Calculated properties

| crystal | case | functional | remark | segregation energy relative to a substitutional site in bulk Mo (negative = favorable segregation) [eV] |
|---|---|---|---|---|
| Fe at the Σ3 (111)[1-10] symmetric tilt grain boundary in bcc Mo | substituting on the most open Mo site, one solute atom per 0.69 nm² | DFT-r2SCAN | this method missed its lab check | -0.11 |